At the AM05 level, orthorhombic SrCu<sub>2</sub>O<sub>3</sub> [No. 59] shows a DOS near E<sub>F</sub> (about ±0.4 eV) of 0.314 states/eV per atom.

At the DFT (PBEsol) level, a neutral native C interstitial (C<sub>i</sub>) in hexagonal NbMo<sub>2</sub>CN<sub>2</sub> [No. 187] (24-atom cell) shows a DOS near E<sub>F</sub> (about ±0.4 eV) of 0.288 states/eV per atom.

According to DFT (PBEsol), N-site C (C<sub>N</sub>) in tetragonal ZrN [No. 139] (under -0.75% of biaxial strain in the (001) plane, 6.25% C) has a DOS near E<sub>F</sub> (about ±0.4 eV) of 0.315 states/eV per atom.

At the SCAN level, Heusler NbRu<sub>2</sub>Al shows a DOS near E<sub>F</sub> (about ±0.4 eV) of 0.059 states/eV per atom.

At the DFT (PBE) level, a neutral interstitial O atom (O<sub>i</sub>) in cubic Au<sub>3</sub>Cd [No. 221] (32-atom cell) shows a DOS near E<sub>F</sub> (about ±0.4 eV) of 0.301 states/eV per atom.

At the DFT-LDA level, hexagonal NbC [No. 187] shows a DOS near E<sub>F</sub> (about ±0.4 eV) of 0.738 states/eV per atom.

At the DFT (PBEsol) level, C-site B (B<sub>C</sub>) in rhombohedral TaNbC<sub>2</sub> [No. 166] (1 in 14) shows a DOS near E<sub>F</sub> (about ±0.4 eV) of 0.331 states/eV per atom.

According to DFT (PBE), orthorhombic Ta<sub>2</sub>NbCN<sub>2</sub> [No. 38] (remark: doubtful: the average over energy may be far from the value at the Fermi level itself, and can even change the other way) has a DOS near E<sub>F</sub> (about ±0.4 eV) of 0.238 states/eV per atom.

At the DFT (r2SCAN) level, the neutral C vacancy (V<sub>C</sub>) in trigonal Ta<sub>2</sub>CN [No. 156] (36-atom cell) shows a DOS near E<sub>F</sub> (about ±0.4 eV) of 0.448 states/eV per atom.

At the r2SCAN+D3(BJ)-ATM+SOC level, a neutral native Mo interstitial (Mo<sub>i</sub>) in monoclinic TaMo<sub>3</sub>S<sub>6</sub>Se<sub>2</sub> [No. 6] (24-atom cell) (remark: doubtful: the cells may differ in a second way, such as a distortion that only some of them made, so their differences needn't come from the stated change) shows a DOS near E<sub>F</sub> (about ±0.4 eV) of 0.201 states/eV per atom.

According to WC, a neutral Cd vacancy (3-fold site) in RbCd4As3 [R-3m] (32-atom cell) has a DOS near E<sub>F</sub> (about ±0.4 eV) of 0.231 states/eV per atom.

According to rev-vdW-DF2, Sn2SiGe3 [P3m1] has a DOS near E<sub>F</sub> (about ±0.4 eV) of 0.088 states/eV per atom.